DFT results

crystal, system, functional, E(ε) − E(0) [meV/atom], half-trace of the in-plane stress tensor (compression negative) [GPa]
hexagonal close-packed rhenium, ε_biax = +3% in the (101̄0) plane, PET-MAD-S 1.6 (machine-learned potential), 42.21, 15.86
alpha-rhombohedral boron, ε_biax = -1.6% in the (101̄0) plane, PET-OMAD-S (machine-learned potential), 6.521, -9.380